With LDA, we obtain for Pt4Pd (C2/m) an average DOS within approximately ±0.2 eV of the Fermi level of 1.898 states/eV per atom.

With GGA-PBEsol, we obtain for Ni3PtFe2Re4 (P4mm) an average DOS within approximately ±0.2 eV of the Fermi level of 1.028 states/eV per atom, a spin polarisation in the vicinity of the Fermi level of 9.38 % and a maximum spin magnetic moment on a single atom of 2.001 Bohr magnetons.

With MGGAC, we obtain for Bi2CoZr3Hf3 (P-62m) (-1% biaxial strain in the (0001) plane) an average DOS within approximately ±0.2 eV of the Fermi level of 0.700 states/eV per atom.

With MS-PBEl, we obtain for AlPt2Cd (P4/mmm) an average DOS within approximately ±0.2 eV of the Fermi level of 0.263 states/eV per atom and a Fermi velocity averaged over the Fermi surface of 8.808 10⁵ m/s.

With r²SCAN+SOC, we obtain for ZrAu3 (Pmmn) an average DOS within approximately ±0.2 eV of the Fermi level of 0.459 states/eV per atom.

With AM05, we obtain for In2Hf3 (R-3m) (at 2 GPa) an average DOS within approximately ±0.2 eV of the Fermi level of 0.939 states/eV per atom.

Calculations on CrMn8 (I4/mmm) with GAM (remark: doubtful: a missing or small moment may come from starting with too little spin, or none) yield an average DOS within approximately ±0.2 eV of the Fermi level of 1.453 states/eV per atom.

With HSE, we obtain for FeRhCo2 (P4/mmm) an average DOS within approximately ±0.2 eV of the Fermi level of 0.284 states/eV per atom, a spin polarisation in the vicinity of the Fermi level of -51.03 % and a maximum spin magnetic moment on a single atom of 3.409 Bohr magnetons.